At the WC level, Bi2Ba2O7 [C2/m] shows a calculated VBM–CBM gap of 1.08 eV.